Formula, Space group, Method, Average distance from the W site to its 8 nearest neighbors [Å]
Nb₁₀W, #12, DFT-r2SCAN, 2.818
W₂VSe₆, #12, rev-vdW-DF2, 2.644